Compound & Theory & Remark & Result \\
\hline
Pm-3m YPt3(111) on P63/mmc MoSe2(0001) & r2SCAN+rVV10 & - & shortest interfacial contact distance 2.60 angstrom; interface dipole -0.114 eV \\
TbNiSb(110)/hafnium triselenide (001) junction, fit 2 & r2SCAN+rVV10 with HSE06 band edges & 4f levels left out & valence band lineup (TbNiSb measured from HfSe₃) 0.739 eV; conduction band lineup (TbNiSb measured from HfSe₃) 0.359 eV \\
PtSn₂(110) on Zr₃GeO₈(101) & r2SCAN+rVV10 & - & shortest interfacial contact distance 2.23 angstrom; interface dipole 0.688 eV \\
barium oxide (100) on copper tantalum selenide (110), fit 2 & r2SCAN+rVV10 & - & ideal work of separation 0.807 J/m²; shortest interfacial contact distance 1.83 angstrom; interface dipole -2.20 eV \\